Calculated properties

At the MACE-MPA-0 (machine-learned potential) level, trigonal Ru7Rh2Ni [No. 156] (under biaxial strain of -1.5% in the (0001) plane) shows a ΔE vs. the undeformed cell of 13.92 meV atom⁻¹ and an avg. in-plane stress (+ = tension) of -11.24 GPa. At the r²SCAN level, monoclinic Pt3Cu4Sn [No. 12] shows a near-Fermi-level density of states (DOS, window half-width ≈ 0.2 eV) of 0.310 states/eV per atom. At the r2SCAN+SOC level, hexagonal Zr6CuTe2 [No. 189] (remark: doubtful: it includes the strain energy of another functional's geometry) shows an E_f of -0.59 eV/atom. According to MACE-MPA-0 (machine-learned potential), rhombohedral La2NiAlO6 [No. 148] has a mean atomic volume of 11.6 Å³ per atom. According to LDA, InNiSb [F-43m] has a compression modulus of 106 GPa. At the HSE level, tetragonal Nb2Mn [No. 139] shows a near-Fermi-level density of states (DOS, window half-width ≈ 0.2 eV) of 0.361 states/eV per atom, a mean Fermi velocity ⟨v_F⟩ of 6.821 10⁵ m/s, a G_VRH of 98.41 GPa, an aggregate Young's modulus Y (VRH) of 255.9 GPa, an elastic modulus C11 of 377.4 GPa and an elastic modulus C12 of 128.9 GPa. At the TM level, rhombohedral Ti4VC2N3 [No. 160] shows a reflectance R at λ = 589 nm of 41.81 %, a n(589 nm) of 2.101, an imaginary part of the refractive index at 589 nm of 2.197, a n(193 nm) of 2.037 and an imaginary part of the refractive index at 193 nm of 2.174. At the LAK level, Nb2Sn3Te10 [P-3m1] shows a near-Fermi-level density of states (DOS, window half-width ≈ 0.4 eV) of 0.465 states/eV per atom.